Simulation summary

NaUIBr4 [C2/m] / r2SCAN+U / distance to the next valence band of its spin 0.00 eV
manganese tin fluoride (Mn2SnF6) [P-31m] / r2SCAN+U / distance to the next valence band of its spin 0.10 eV
cubic perovskite TlMnF3 / r2SCAN+U / distance to the next valence band of its spin 0.00 eV
lanthanum molybdenum oxide (La2MoO5) [P4/m] / r2SCAN+U / distance to the next valence band of its spin 0.00 eV
lithium magnesium palladium fluoride (LiMgPdF6) [P4_2nm] / r2SCAN meta-GGA / distance to the next valence band of its spin 0.00 eV / distance to the valence top of the other spin 1.12 eV
MnSO3 [R-3] / r2SCAN+U / distance to the next valence band of its spin 0.00 eV
thallium thulium protactinium selenide (Tl2Tm2PaSe6) [C2/m] / r2SCAN+rVV10 / distance to the next valence band of its spin 1.16 eV / distance to the valence top of the other spin 1.08 eV
sodium cobalt ruthenium chloride (NaCoRuCl6) [C2] / r2SCAN+U / distance to the next valence band of its spin 0.08 eV
rubidium silver magnesium fluoride (Rb3Ag2MgF9) [P-3m1] / r2SCAN meta-GGA / distance to the next valence band of its spin 0.11 eV
sodium magnesium tungsten oxide (Na3Mg2WO6) [C2/m] / r2SCAN+U / distance to the next valence band of its spin 2.22 eV
C14H12MnN6O6 [P2_1/c] / r2SCAN+rVV10 / distance to the next valence band of its spin 0.00 eV / distance to the valence top of the other spin 1.06 eV
potassium nickel cobalt oxide (K2Ni2CoO6) [C2/m] / r2SCAN+U / distance to the next valence band of its spin 0.30 eV
CaNb(PO4)2 [C2/m] / r2SCAN meta-GGA / distance to the next valence band of its spin 2.59 eV
Sr2CuO2ICl [I4mm] / r2SCAN+rVV10 / distance to the next valence band of its spin 0.61 eV
AcON [C2/m] / r2SCAN meta-GGA / distance to the next valence band of its spin 0.14 eV
FeBO3 [P2_1/c] / r2SCAN+U / distance to the next valence band of its spin 0.00 eV
CsFeBr4 [Pnma] / r2SCAN+U+rVV10 / distance to the next valence band of its spin 0.00 eV
Na2MnFe2(PO4)3 [C2/c] / r2SCAN+U / distance to the next valence band of its spin 0.01 eV
potassium calcium manganese iodide (K2CaMnI6) [R-3] / r2SCAN+U+rVV10 / distance to the next valence band of its spin 0.00 eV
Rb3Ce2BiTe6 [C2/m] / r2SCAN+rVV10 / distance to the next valence band of its spin 0.00 eV / distance to the valence top of the other spin 0.96 eV
iron tin chloride (Fe2SnCl8) [C2/m] / r2SCAN+U+rVV10 / distance to the next valence band of its spin 0.80 eV
potassium holmium uranium sulfide (K3Ho3US8) [R-3m] / r2SCAN+rVV10 / distance to the next valence band of its spin 0.05 eV
silver protactinium vanadium sulfide (AgPaVS4) [Imma] / r2SCAN meta-GGA / distance to the next valence band of its spin 0.00 eV
strontium cerium indium chloride (SrCeInCl6) [P-31c] / r2SCAN+U / distance to the next valence band of its spin 0.00 eV / distance to the valence top of the other spin 0.64 eV